Si(001)-(2×1) slab with the remaining surface sites passivated by hydrogen, band of the symmetric Si-H stretch of SiH2 bonded to Cl and Sn (one mode per cell) at the reacting site after the step SiH2Cl2(g) → SiH2Cl* + Cl* (at the two atoms of one dimer (bare Si and bare Sn)), supercell cross-section 2.4 nm² by rev-vdW-DF2 (remark: not checked against measurements; the product may have lower forms) => IR intensity per cell with the field normal to the surface 11 km/mol
a-SiO₂ terminated by OH at an areal density of 4.1 nm⁻², band of the rock of CH3 bonded to N (mixed with the bend of OH bonded to Si; the 2nd highest in wavenumber of 4 such; one mode per cell) at the reacting site after the step O-H* + O-Hf(C5H5)(NMe2)2* → (O)2Hf(C5H5)(NMe2)* + HNMe2 (earlier: HfCp(NMe2)3 binds at O-H and loses NMe2 as HNMe2), supercell cross-section 1.5 nm² by rev-vdW-DF2 (remark: not checked against measurements; one small patch, and a learned potential made the glass; the product may have lower forms) => IR intensity per cell with the field normal to the surface 0.1 km/mol
(0001)-oriented β-Si₃N₄ with 6.0 NH₂ and 6.0 NH surface species per nm², band of the scissor of NH2 bonded to Si (3 modes per cell) at the reacting site after the step N-H* + Hf(NMe2)4 → N-Hf(NMe2)3* + HNMe2, supercell cross-section 1.5 nm² by rev-vdW-DF2 (remark: not checked against measurements; the product may have lower forms) => IR intensity per cell with the field normal to the surface 55 km/mol